DFT results

GGA-PBEsol predicts that InGaPAs in Pmm2, #25 has a bulk elastic modulus of 68 GPa.
GFN1-xTB (tight binding) predicts that TaSi4C5 in P3m1 has a bulk elastic modulus of 184 GPa.